MoRh2Zn (P4/mmm) was studied in PET-MAD-S 1.6 (machine-learned potential), where its compression modulus equals 206 GPa.